DFT results

crystal & space group & case & theory & remark & result & experiment \\
\hline
tetragonal Mg$_{3}$Pd$_{12}$Al & P4/mmm & neutral point defect Vac$_{\mathrm{Mg}}$ (site 1 of 2), relative to the pure elements, supercell of 32 atoms & r2SCAN+rVV10 & - & E$_{form}$ 3.21 eV & - \\
hexagonal ZrTa$_{2}$NbN$_{4}$(11$\bar{2}$0) surface & P$\bar{6}$m2 & 7.5 Å thick film & DFT-PBEsol & - & D(E) averaged from about 0.2 eV below to about 0.2 eV above E$_{F}$ 0.623 states/eV per atom & - \\
orthorhombic Ni$_{5}$Si$_{2}$ & Cccm & - & r2SCAN-L & doubtful: it includes the strain energy of another functional's geometry & ΔH$_{f}$ -0.39 eV per atom & Ni5Si2 (P321): formation enthalpy = -72 kcal/mol, or -0.446 eV/atom (298 K) \\
monoclinic Ba$_{4}$Bi$_{2}$S(001) surface & C2/m & 8.4 Å thick film & HISS+SOC & - & ionization potential 3.10 eV & - \\
rhombohedral TiAu$_{3}$Zn$_{3}$(10$\bar{1}$1) surface & R$\bar{3}$ & 11.0 Å thick film & DFT-PBEsol & - & D(E) averaged from about 0.2 eV below to about 0.2 eV above E$_{F}$ 0.527 states/eV per atom; maximum site-projected spin moment 0.000 Bohr magnetons & - \\
monoclinic AgHS & C2/m & point defect Se$_{\mathrm{S}}$, substitution level 1/16 & optB88-vdW & doubtful: it includes the strain energy of another functional's geometry & energy of substitution 0.64 eV & - \\
tetragonal Cd$_{2}$HgS$_{2}$Te(100) surface & I$\bar{4}$m2 & 10.8 Å thick film & DFT-r2SCAN & - & ionization potential 5.55 eV & - \\
orthorhombic ZrTi$_{5}$NbBi & Amm2 & - & DFT-PBEsol & doubtful: the cell and its end members may not have kept one structure & enthalpy of mixing ΔH$_{mix}$ from the Amm2 end members Ti$_{6}$NbBi and Zr$_{6}$NbBi 0.749 meV atom⁻¹ & - \\
orthorhombic GaAlAsSb(100) surface & Pmm2 & 6.3 Å thick film & DFT-r2SCAN & - & electron affinity 4.78 eV & - \\
orthorhombic Sr$_{4}$PtPd$_{5}$P$_{6}$ & Immm & - & DFT-r2SCAN & - & lattice parameter a 4.196 Å; cell length b 4.229 Å; length of lattice vector c 34.37 Å & - \\
Cs2InCrI6 & Fm-3m & neutral In vacancy, 40-atom cell & DFT-r2SCAN & not the ground state & average nearest-neighbor outward relaxation at the defect site 0.033 Å; largest host-atom relaxation distance 0.175 Å & - \\
NiAl2 & C2/m & (100) surface, 12.8 Å film & DFT-r2SCAN & - & nearest-neighbor distance averaged over all atoms 2.487 Å; slab thickness d between the centres of the outermost atoms 11.16 Å; minimum distance between any two atoms 2.424 Å & - \\
cubic ScPdAuZn(110) surface & F$\bar{4}$3m & 6.8 Å thick film & DFT-r2SCAN & doubtful: the k-mesh, or the interpolation on it, may be too coarse & D(E) averaged from about 0.2 eV below to about 0.2 eV above E$_{F}$ 0.590 states/eV per atom & - \\
orthorhombic YAgSe$_{2}$(001) surface & P2$_{1}$2$_{1}$2$_{1}$ & 13.6 Å thick film & r2SCAN+rVV10+SOC & doubtful: it includes the strain energy of another functional's geometry & surface energy 0.69 J m-2 & - \\
Ba4CaSn3O12 & Im-3m & neutral O vacancy (next to 2 Sn), 40-atom cell, from the pure elements & OFR2 & doubtful: it includes the strain energy of another functional's geometry & E$_{form}$ -0.12 eV & - \\
monoclinic MoW$_{2}$Mn$_{6}$Si$_{3}$ & C2/m & - & BEEF-vdW & - & calculated bandgap 0.00 eV & - \\
cubic VCrMnSi & F$\bar{4}$3m & neutral point defect Va$_{\mathrm{Cr}}$, supercell of 32 atoms & DFT-r2SCAN & doubtful & D(E) averaged from about 0.4 eV below to about 0.4 eV above E$_{F}$ 0.431 states/eV per atom; electron spin polarization in an energy window around E$_{F}$ -94.12 %; total magnetic moment per cell 16 Bohr magnetons; maximum site-projected spin moment 2.025 Bohr magnetons & - \\
cubic ScHfIrCu(110) surface & F$\bar{4}$3m & 4.5 Å thick film & r2SCAN+D3(BJ) & - & electron work function 3.67 eV & - \\
Sc3RhCu2 & - & (10-10) film, about 8 Å thick ({211} on the underlying cubic axes), with Ni for the outermost Cu & DFT-r2SCAN & - & D(E) averaged from about 0.2 eV below to about 0.2 eV above E$_{F}$ 0.787 states/eV per atom & - \\
Pt2Cu5Zn & Pbam & Mn substituting for Cu (site 3 of 3), 1 in 20 & DFT-r2SCAN & doubtful: it includes the strain energy of another functional's geometry & energy of substitution -0.50 eV & - \\
beta′-Mg$_{9}$Si$_{5}$ & - & point defect Ni$_{\mathrm{Mg}}$ (11-fold site), substitution level 1/18 & DFT (LDA) & doubtful: it includes the strain energy of another functional's geometry & energy of substitution 0.94 eV & - \\
cubic Ca$_{2}$AuAg & Fm$\bar{3}$m & point defect Pd$_{\mathrm{Au}}$, substitution level 1/8 & DFT (LDA) & doubtful: it includes the strain energy of another functional's geometry & energy of substitution 0.37 eV & - \\
trigonal Bi$_{4}$As$_{2}$S$_{3}$ & P$\bar{3}$m1 & neutral point defect As$_{\mathrm{Bi}}$ (3-fold site), relative to the pure elements, supercell of 36 atoms & HSE06+D3(BJ) & doubtful: it includes the strain energy of another functional's geometry & E$_{form}$ 0.84 eV & - \\
tetragonal Cs$_{5}$Hg$_{19}$ & I4/m & point defect In$_{\mathrm{Hg}}$ (4-fold site), substitution level 1/19 & DFT-r2SCAN & - & lattice parameter a 11.99 Å; length of lattice vector c 11.21 Å; average of the 4 shortest interatomic distances from the doping site 2.936 Å; volume change per atom 0.244 % & - \\
orthorhombic MgHg$_{4}$SeTe$_{4}$(010) surface & Imm2 & 9.1 Å thick film & DFT-PBEsol & doubtful: the cells may differ in a second way, such as a distortion that only some of them made, so their differences needn't come from the stated change & ionization potential 5.06 eV & - \\
Hf10In3Sb3 & P-62m & neutral O interstitial, 32-atom cell & DFT-PBEsol & - & D(E) averaged from about 0.4 eV below to about 0.4 eV above E$_{F}$ 0.588 states/eV per atom & - \\
cubic Bi$_{4}$Ge$_{3}$O$_{12}$ (bismuth germanate) & I$\bar{4}$3d & point defect Ru$_{\mathrm{Bi}}$, substitution level 1/8 & rev-vdW-DF2 & doubtful: it includes the strain energy of another functional's geometry & energy of substitution 3.58 eV & - \\
trigonal Ni$_{2}$In$_{2}$Bi & P3m1 & - & MS-PBEl & - & calculated bandgap 0.00 eV & - \\
hexagonal SrMgGa$_{4}$(11$\bar{2}$0) surface & P6/mmm & 9.1 Å thick film & mBEEF & doubtful: it includes the strain energy of another functional's geometry & surface energy 0.75 J m-2 & - \\
monoclinic NbNi$_{2}$Al$_{5}$ & C2/m & point defect Fe$_{\mathrm{Ni}}$, substitution level 1/8 & BEEF-vdW & doubtful & energy of substitution 0.47 eV & - \\
B19 MoRh(001) surface & - & 4.8 Å thick film & DFT-r2SCAN & - & nearest-neighbor distance averaged over all atoms 2.638 Å; slab thickness d between the centres of the outermost atoms 2.909 Å; minimum distance between any two atoms 2.638 Å & - \\
cubic NiAl$_{12}$ & Im$\bar{3}$ & neutral point defect Al$_{\mathrm{Ni}}$, supercell of 52 atoms & DFT (LDA) & - & D(E) averaged from about 0.4 eV below to about 0.4 eV above E$_{F}$ 0.377 states/eV per atom & - \\